| Formula | Space group | Theory | Energy relative to the composition-weighted average of LiO and NaO in their P42/mnm forms [meV per atom] |
|---|---|---|---|
| Na3LiO4 | Amm2 | hybrid DFT (HSE06) | 24.56 |